Simulation summary

AlN with 8.33% cation-site Sc doping in the layered-hexagonal (h-BN-type) phase, layers held planar, epitaxial constraint: wurtzite-phase (0001), biaxial strain -2%, single quasirandom configuration, Al$_{44}$Sc$_4$N$_{48}$ by LDA (remark: not checked against measurements) -> energy relative to the wz film 516.7 meV per formula unit
layered hexagonal GaN, held flat, coherent with the wurtzite (0001) plane under +2% biaxial strain by LDA (remark: not checked against measurements) -> energy relative to the wz film 485.2 meV per formula unit
GaN with 16.7% cation-site Lu doping in the layered-hexagonal (h-BN-type) phase, layers held planar, epitaxial constraint: wurtzite-phase (0001), biaxial strain -1%, single quasirandom configuration, Ga$_{40}$Lu$_8$N$_{48}$ by r2SCAN+rVV10 (remark: not checked against measurements) -> energy relative to the wz film 507.4 meV per formula unit
layered hexagonal AlN, held flat, coherent with the wurtzite (0001) plane under +2% biaxial strain by HSE06 on r2SCAN+rVV10 geometries (remark: not checked against measurements) -> energy relative to the wz film 280.7 meV per formula unit
AlN with 16.7% cation-site Sc doping in the layered-hexagonal (h-BN-type) phase, layers held planar, epitaxial constraint: wurtzite-phase (0001), biaxial strain +1%, single quasirandom configuration, Al$_{40}$Sc$_8$N$_{48}$ by r2SCAN (remark: not checked against measurements) -> energy relative to the wz film 267.6 meV per formula unit
Al$_{0.75}$Sc$_{0.25}$N with 8.33% cation-site La doping in the layered-hexagonal (h-BN-type) phase, layers held planar, epitaxial constraint: wurtzite-phase (0001), biaxial strain 0%, single quasirandom configuration, Al$_{32}$Sc$_{12}$La$_4$N$_{48}$ by HSE06 on r2SCAN+rVV10 geometries (remark: not checked against measurements) -> energy relative to the wz film 336.9 meV per formula unit
GaN with 4.17% cation-site B doping in the layered-hexagonal (h-BN-type) phase, layers held planar, epitaxial constraint: wurtzite-phase (0001), biaxial strain -3%, single quasirandom configuration, Ga$_{46}$B$_2$N$_{48}$ by r2SCAN (remark: not checked against measurements) -> energy relative to the wz film 615.1 meV per formula unit
AlN with 16.7% cation-site Y doping in the layered-hexagonal (h-BN-type) phase, layers held planar, epitaxial constraint: wurtzite-phase (0001), biaxial strain -1%, single quasirandom configuration, Al$_{40}$Y$_8$N$_{48}$ by PBEsol (remark: not checked against measurements) -> energy relative to the wz film 422.9 meV per formula unit